Computed values

Q: What does HSE06 hybrid DFT give for cubic Ge1 Pt1 S1 (P2_13)?
A: The calculated electronic band gap is 1.55 eV.

Q: What does r2SCAN meta-GGA give for CaCuP (P63/mmc)?
A: The effective mass of electrons is 0.81 m₀.